| compound | space group | case | functional | DOS within ~0.4 eV of E_F [states/eV per atom] | energy relative to the unstrained structure [meV atom⁻¹] | average in-plane normal stress (+ tensile, − compressive) [GPa] |
|---|---|---|---|---|---|---|
| RuCoNi2Ge4 | Pm | +3% biaxial strain in the (001) plane | PBEsol | 0.473 | 20.87 | 7.777 |